Computed values

HSE06 run on NaLaS2 (sodium lanthanum sulfide) in P2/m finished: calculated band gap = 2.82 eV
r2SCAN run on ZnAl2Rh2O7 in R3m finished: shear modulus = 86 GPa, Young's modulus = 229 GPa
r2SCAN+rVV10 run on Tl(BF4)F2 in P21 finished: volume = 12.3 Å³ per atom
r2SCAN+U run on La2CeO4S in R-3m finished: magnetic moment = 0.00 μB per atom
r2SCAN run on ErOsSi in P-62m finished: formation energy = -0.74 eV per atom
PBEsol run on HfN (hafnium nitride) in P63/mmc finished: magnetic moment = 0.00 μB per atom
r2SCAN+rVV10 run on CdThTeO6 in P312 finished: formation energy = -2.21 eV per atom
r2SCAN+rVV10 run on CsInZr2O6 in P-1, (001) face, another cut of the same face (remark: may be polar) finished: surface energy = 1.26 J/m²